First-principles data

Q: What does SevenNet-0 (machine-learned potential) give for Y4PdZn (space group P4/mmm)?
A: The elastic constant C44 is 13.07 GPa, the Poisson's ratio (Hill average) is 0.382, the longitudinal speed of sound in a polycrystal is 3.634 km/s, the transverse speed of sound in a polycrystal is 1.587 km/s and the elastic Debye temperature is 179.9 K.

Q: What does PET-MAD-S 1.6 (machine-learned potential) give for V2PdN (space group P6_3/mmc)?
A: The elastic constant C44 is 56.19 GPa, the Poisson's ratio (Hill average) is 0.366, the longitudinal speed of sound in a polycrystal is 6.213 km/s, the transverse speed of sound in a polycrystal is 2.856 km/s and the elastic Debye temperature is 424.8 K.

Q: What does PBEsol give for In2GaAlSb4 (space group I-4)?
A: The elastic constant C44 is 32.30 GPa, the highest zone-centre vibration of the computed cell is 306.1 cm⁻¹, the Poisson's ratio (Hill average) is 0.276, the Vickers hardness (empirical estimate) is 3.792 GPa, the longitudinal speed of sound in a polycrystal is 3.892 km/s and the transverse speed of sound in a polycrystal is 2.167 km/s.

Q: What does PBEsol give for tetragonal palladium monoxide?
A: The elastic constant C44 is 26.57 GPa, the Poisson's ratio (Hill average) is 0.411, the longitudinal speed of sound in a polycrystal is 5.271 km/s, the transverse speed of sound in a polycrystal is 2.051 km/s and the elastic Debye temperature is 299.1 K.

Task: estimate the HSE06 result for Ti3Co2Ir3 (space group P-62m).
Answer: elastic constant C44 63.18 GPa, Poisson's ratio (Hill average) 0.353, longitudinal speed of sound in a polycrystal 5.312 km/s, transverse speed of sound in a polycrystal 2.531 km/s and elastic Debye temperature 355.9 K

Q: What does PET-MAD-S 1.6 (machine-learned potential) give for Ga2Al2PN3 (space group R3m)?
A: The elastic constant C44 is 74.66 GPa, the Poisson's ratio (Hill average) is 0.284, the Vickers hardness (empirical estimate) is 12.20 GPa, the longitudinal speed of sound in a polycrystal is 7.855 km/s, the transverse speed of sound in a polycrystal is 4.313 km/s and the elastic Debye temperature is 613.0 K.

Q: What does SevenNet-0 (machine-learned potential) give for BaSr2AlO (space group P4/mmm)?
A: The elastic constant C44 is 18.43 GPa, the Poisson's ratio (Hill average) is 0.280, the longitudinal speed of sound in a polycrystal is 3.981 km/s, the transverse speed of sound in a polycrystal is 2.201 km/s and the elastic Debye temperature is 234.8 K.

Task: estimate the PET-OMat-S (machine-learned potential) result for CdMoN2 (space group P6_3mc).
Answer: elastic constant C44 44.82 GPa, Poisson's ratio (Hill average) 0.308, longitudinal speed of sound in a polycrystal 5.776 km/s, transverse speed of sound in a polycrystal 3.040 km/s and elastic Debye temperature 440.0 K